Simulation summary

Formula	Space group	Theory	Bulk modulus K [GPa]	lab value
1T-NbS2	P-3m1	rVV10	47	NbS2 (phase not stated): bulk modulus = 57 GPa
hafnium titanium niobium nitride Hf₂Ti₂NbN₅	R3̄m	DFT (PBEsol)	289	-